r2SCAN meta-GGA run on SnHfSrRaO₆ (F-43m, cubic), K substitutional on Ra, 1 in 4 finished: substitution energy = 4.27 eV
HSE06 hybrid DFT run on Ga₂Pt₂ScCa (P-3m1, trigonal), Mg substitutional on Sc, 1 in 6 finished: substitution energy = 1.18 eV
r2SCAN meta-GGA run on InAu₂PdCo (P3m1, trigonal), Mg substitutional on In, 1 in 6 finished: substitution energy = -0.35 eV
HSE06 hybrid DFT run on zinc metagermanate (Pnma, orthorhombic), Pb substitutional on Ge, 1 in 8 finished: substitution energy = 3.68 eV
DFT (PBEsol) run on A15 SnV₃ (Pm-3n, cubic), Re substitutional on vanadium, 1 in 24 finished: substitution energy = -0.26 eV
r2SCAN meta-GGA run on GaY₈Te₄S₃ (R-3m, rhombohedral), Se substitutional on Te (site 1 of 2), 1 in 8 finished: substitution energy = -0.80 eV
mBEEF run on IrMgP (P2₁/c, monoclinic), Rh substitutional on Ir, 1 in 8 finished: substitution energy = -0.52 eV
r²SCAN+D3(BJ)-ATM run on Pt₃TiS₃Se₅ (Cm, monoclinic), Te substitutional on Se (site 5 of 5), 1 in 10 finished: substitution energy = 0.26 eV
r2SCAN meta-GGA run on HfZr5TiN7 (Cm), Cl substituting for N (site 2 of 7), 1 in 21 (remark: doubtful) finished: substitution energy = 2.84 eV
PET-MAD-S 1.6 (machine-learned potential) run on SnSi₅C₆ (C222, orthorhombic), B substitutional on C (next to 4 Si), 1 in 12 finished: substitution energy = 1.93 eV
DFT (PBEsol) run on FeCr₃Mo₂ (R-3m, rhombohedral), vanadium substitutional on Mo, 1 in 8 finished: substitution energy = -0.05 eV
r2SCAN meta-GGA run on VBiMnO₅ (P1, triclinic), Ag substitutional on Mn, 1 in 4 finished: substitution energy = 3.42 eV
MACE-MPA-0 (machine-learned potential) run on Zn₂HgCdSe₄ (P1, triclinic), Ga substitutional on Zn (site 2 of 2), 1 in 8 finished: substitution energy = 0.59 eV
r²SCAN+rVV10 run on half-Heusler TiPtGe (F-43m), Cr substituting for Ge, 1 in 8 finished: substitution energy = 3.20 eV
DFT (PBEsol) run on WC-type NbN (P-6m2), Pt substituting for Nb, 1 in 18 finished: substitution energy = 4.66 eV
HSE06 hybrid DFT run on Ga₅In₂Sb₇ (I-4m2, tetragonal), Cd substitutional on Ga (site 1 of 3), 1 in 10 (remark: doubtful: it includes the strain energy of another functional's geometry) finished: substitution energy = 0.83 eV
MS-B86bl run on BiMnNa (P4/nmm, tetragonal), As substitutional on Bi, 1 in 8 (remark: doubtful: it includes the strain energy of another functional's geometry) finished: substitution energy = -0.78 eV
HSE06 hybrid DFT run on VPd12 (Im-3), Zn substituting for Pd, 1 in 24 finished: substitution energy = -1.64 eV
DFT (PBEsol) run on Cu₃AsS₄ (P-43m, cubic), Na substitutional on As, 1 in 4 finished: substitution energy = -0.37 eV
DFT (PBEsol) run on AlCo₂Si₂ (P-3m1, trigonal), Cd substitutional on Al, 1 in 9 finished: substitution energy = 2.39 eV
r²SCAN+rVV10 run on CaSrBa₂Te₄ (P2/m, monoclinic), Br substitutional on Te (next to 3 Ba, 2 Ca and 1 Sr), 1 in 16 finished: substitution energy = -0.06 eV
optB86b-vdW run on Zn₄Hg₃CdTe₈ (Pmm2, orthorhombic), Al substitutional on Hg (site 2 of 2), 1 in 6 (remark: doubtful: it includes the strain energy of another functional's geometry) finished: substitution energy = -0.11 eV
r²SCAN+rVV10 run on GaRh₄Sc₃ (R-3m, rhombohedral), Cd substitutional on Ga, 1 in 4 (remark: doubtful: it includes the strain energy of another functional's geometry) finished: substitution energy = 1.04 eV
r²SCAN+D3(BJ) run on Zn₄Hg₂S₃Se₃ (P1, triclinic), Al substitutional on Zn (site 2 of 4), 1 in 8 (remark: doubtful: it includes the strain energy of another functional's geometry) finished: substitution energy = 0.61 eV
r2SCAN meta-GGA run on La2Ru3Ni (R-3m), Hf substituting for La, 1 in 8 finished: substitution energy = -0.07 eV
r2SCAN meta-GGA run on V₄Pd₃CaO₁₂ (Im-3, cubic), Ta substitutional on vanadium, 1 in 8 finished: substitution energy = -1.89 eV
HSE06 hybrid DFT run on stannite SnHgCu₂Se₄, Mn substitutional on Cu, 1 in 8 (remark: doubtful: it includes the strain energy of another functional's geometry) finished: substitution energy = -0.49 eV
r²SCAN+rVV10 run on Al₂Ga₂InSb₅ (Cm, monoclinic), Si substitutional on Ga (site 1 of 2), 1 in 6 (remark: doubtful) finished: substitution energy = 1.46 eV
PET-OMat-S (machine-learned potential) run on Al₅W (P6₃22, hexagonal), Zn substitutional on W, 1 in 8 finished: substitution energy = 2.01 eV
PET-OMat-S+D3(BJ) (machine-learned potential) run on zinc tantalate (P4₂/mnm, tetragonal), Na substitutional on Ta, 1 in 8 finished: substitution energy = 12.26 eV
optB88-vdW run on Pd4Si (Fdd2), Ga substituting for Si, 1 in 6 (remark: doubtful: it includes the strain energy of another functional's geometry) finished: substitution energy = 0.52 eV
DFT (PBEsol) run on AlCo₅NbTi (P4/mmm, tetragonal), Zr substitutional on Ti, 1 in 4 finished: substitution energy = 0.89 eV